DFT results

## hydroxylated m-HfO2(-111) (2.3 terminal OH/nm², 2.3 bridging OH/nm²), bis(ethylcyclopentadienyl)ruthenium adsorbed on a full inhibitor layer of aniline (bound by aniline + OH* → C6H6N* + H2O; 4.6 per nm²), 1.31 nm² slab cell, gas phase at 10 Pa
transition-state theory on r²SCAN+rVV10 results
remark: not checked against measurements; with estimated vibrations
log10 θeq of the intact molecule at 250 °C, neglecting reactions: -9.1

## clean W(110), bis(cyclopentadienyl)dihydridomolybdenum adsorbed on a full inhibitor layer of butanethiol (bound by BuSH → C4H9S* + ½ H2; 6.1 per nm²), 1.48 nm² slab cell, gas phase at 10 Pa
transition-state theory on r²SCAN+rVV10 results
remark: not checked against measurements; with estimated vibrations
log10 θeq of the intact molecule at 250 °C, neglecting reactions: -10.5

## clean TiN (100) facet, tris(methylcyclopentadienyl)yttrium adsorbed on a full inhibitor layer of butanethiol (bound by BuSH → C4H9S* + ½ H2; 5.6 per nm²), 1.78 nm² slab cell, gas phase at 10 Pa
transition-state theory on optB88-vdW//r²SCAN+rVV10 results
remark: not checked against measurements; its electronic state is in doubt; the reference layer relaxed to a lower form; with estimated vibrations
log10 θeq of the intact molecule at 250 °C, neglecting reactions: -7.9